First-principles data

DFT (r2SCAN) gives monoclinic bismuth niobate (P2/c) a calculated band gap of 2.56 eV. In the lab, BiNbO4 (phase not stated) shows a band gap of 3.5 eV.

DFT-PBEsol predicts that rhombohedral HgMnZn₃Zr (R3m) has a calculated band gap of 0.00 eV.